Computed values

Compound, Space group, System, Functional, Remark, Result
pristine copper (111) substrate, -, "surface Cu atom (bonded to 9 Cu, and to Mo of the adsorbate; 0.1 Å below the adsorbate-free surface's top heavy atom) beside reacted MoOCl4 (split into Cl3MoO (on Cu) and Cl (on Cu)), adsorbed at a surface density of 1.14 × 10¹⁴ per cm²", PBEsol ΔSCF on r2SCAN+rVV10 geometries, "its lab check passed, but had no case like this; other products may be lower", "Cu 2p3/2 binding energy (referenced to the Fermi level, calibrated to one measured line) 932.92 eV; Cu 2p3/2 chemical shift referenced to the substrate's own Cu 2p3/2 line 0.11 eV"
amorphous InZnO_x (In/Zn = 5/1), -, "Zn atom (bonded to 4 O at 1.92 to 2.05 Å), pristine, quenched model 1", HSE06 on r2SCAN geometries, such values missed their lab check; a learned potential made the glass, ⁶⁷Zn NQCC (C_Q) 20.3 MHz
gaseous Ru(allyl)I(CO)2, -, name: (allyl)dicarbonyliodoruthenium, ωB97M-V without VV10//ωB97X-D3(BJ), -, total dipole moment 5.00 D
Gd-doped polar orthorhombic ZrO2 (Pca2₁) with Gd on 6.25% of cation sites and charge-compensating vacancies on 1.56% of O sites, -, "(001) layer strained biaxially by -3%, random alloy modelled by a single Zr30Gd2O63 SQS, no domain walls, long axis as 1 and polarization direction as 3, fluorite taken as the nonpolar reference", r2SCAN+rVV10, not checked against measurements, e31 1.12 C m⁻²; e32 -2.16 C m⁻²; e15 0.29 C m⁻²; e24 1.22 C m⁻²
HfCoP, Pnma, "r²SCAN meta-GGA geometry, axes labelled c, a, b from longest to shortest", LAK + Boltzmann transport with a constant mean free path, "the same calculation in r2SCAN missed its lab check; its Fermi surface is small, so slight doping could change this greatly", "low-field Hall coefficient R0 for H ∥ a at T = 295 K -201 ×10⁻¹⁰ m³/C; ordinary low-field Hall coefficient RH for B ∥ b at 295 K (negative for electrons) 34.9 ×10⁻¹⁰ m³/C; low-field ordinary Hall coeff. (295 K, B ∥ c, n-type negative) 126 ×10⁻¹⁰ m³/C; ordinary ⟨RH⟩ (295 K, B → 0, orientation average) -13.2 ×10⁻¹⁰ m³/C"
densified non-crystalline SiO2, -, "one H2 molecule, diffusion bottleneck of a single cell, in an Si10O10 ring, centered 1.84 Å from the closest atom of the guest-free glass, closest contact d(H–O) = 2.16 Å", r2SCAN+rVV10, the glass is a bond-switching model, "diffusion jump length λ 6.3 Å; maximum net displacement of a glass atom in the jump over the barrier 0.2 Å; diffusion barrier of that individual hop from its less stable site, with coarser settings 0.33 eV; single-hop migration barrier from the deeper site (coarser settings) 0.81 eV"
Si(100)-(2×1)-H phase with all dimers doubly occupied as H–Si–Si–H, -, "band of the rock of CH3 bonded to Si (mixed with the antisymmetric Si-C stretch of CH3 bonded to Si; the 2nd highest in wavenumber of 3 such; 2 modes per cell) at the reacting site after the step Si-H* + SiMe3(NMe2) → Si-SiMe3* + HNMe2, cell area 1.2 nm²", rev-vdW-DF2, not checked against measurements; the product may have lower forms, surface-normal component of the infrared intensity per cell 2.3 km/mol
ZrCuSi, Pnma, "r²SCAN meta-GGA geometry, axes labelled c, a, b from longest to shortest", LAK, -, "specific Sharvin conductance, (001) plane 0.319 ×10¹⁵ S/m²; specific Sharvin conductance, (100) plane 0.468 ×10¹⁵ S/m²; specific Sharvin conductance, (010) plane 0.343 ×10¹⁵ S/m²; specific Sharvin conductance, (110) plane 0.368 ×10¹⁵ S/m²; specific Sharvin conductance, (101) plane 0.428 ×10¹⁵ S/m²; specific Sharvin conductance, (011) plane 0.344 ×10¹⁵ S/m²"